Computed values

gas-phase dissociative electron attachment e⁻ + Ti(vinyl)(OMe)3 → Ti(vinyl)(OMe)2 + OCH3⁻ by ωB97M-V//ωB97X-D3(BJ) (remark: not checked against measurements) → thermodynamic threshold (T = 0 K) 2.64 eV
decomposition of chemisorbed or physisorbed AlClI2 to surface-bound AlI2 and Cl on Al/Rh-terminated RhAl(110) by harmonic transition-state theory on r2SCAN+rVV10//rev-vdW-DF2 (remark: the same calculation in rev-vdW-DF2 missed its lab check on barriers; the saddle has no imaginary mode on a rigid slab) → log10 of the fraction of gas-phase collisions with the surface that lead to reaction at 300 °C 0.0
SrPd3O4 in Pm-3n, r2SCAN structure by DFT (PBEsol) (remark: it has a gap, or nearly one, in some functional, so may be no metal) → vF (Fermi-surface average) 2.13 ×10⁵ m/s
N guest atom in an interstitial hole of the asymmetric 70° (10 -6 -4 1)/(8 -6 -2 -9) grain boundary of A3 (hcp) Ru, number 1 of 130 candidate sites, most stable first, ranked by a machine-learned force field, solute areal density 0.99 nm⁻² by r2SCAN + Landauer transport (remark: this method missed its lab check on pure metals' clean boundaries) → additional specific resistance due to the solute -0.027 fΩ m², specific resistance 0.733 fΩ m², mean electron reflectivity seen from the (10 -6 -4 1) grain 50.7 %, mean electron reflectivity seen from the (8 -6 -2 -9) grain 56.6 %, Landauer conductance per unit area 0.7317 ×10¹⁵ S/m²
InGaZnO4 in the amorphous phase, O atom (bonded to 2 In, 1 Ga and 1 Zn; 2.91 Å from the defect) at an O vacancy (charge 0; the missing O was bonded to 3 In; nearest metals In at 1.7 Å, In at 1.8 Å, In at 2.1 Å, Zn at 3.1 Å and In at 3.2 Å) by HSE06 on r2SCAN geometries (remark: such values missed their lab check; a learned potential made the glass) → ¹⁷O C_Q 2.09 MHz
protonolysis reaction MoBr4(g) + HI(g) → MoBr3I(g) + HBr(g) by r2SCAN-D4//ωB97X-D3(BJ) (remark: the same calculation in ωB97M-V missed its lab check on activation energies) → enthalpy of activation at 298 K (triplet pathway, from separated reactants) 51.9 kJ mol⁻¹
reaction MoHCp(CO)* → MoH(Cp)* + CO* on Mo(110) by harmonic transition-state theory on optB88-vdW//rev-vdW-DF2 (remark: the same calculation in rev-vdW-DF2 missed its lab check on barriers; only an estimate, as no saddle converged; further bonds break past the saddle) → log10(kf/s⁻¹) at 200 °C 3.9, log10(kf/s⁻¹) at 300 °C 5.6, log10(kf/s⁻¹) at 400 °C 6.7, common logarithm of the rate constant of the back reaction in s⁻¹ per site, at 300 °C and unit coverages 10.4
aqueous-phase hydrolysis by H2O of the Si–O bond of the SiO_xN_y model cluster Si(NH2)3-OSiH3, associative route in pure H₂O, 3 explicit waters in addition to the reactants by LC-ωPBE-D3(BJ)/SMD//B3LYP-D4 (remark: this method missed its lab check; in ωB97M-V/SMD it lies below a neighboring minimum, so is no barrier from that side) → free energy of the second transition state (2 hydrogen transfers) with respect to the isolated reactants at 25 °C 58.7 kJ mol⁻¹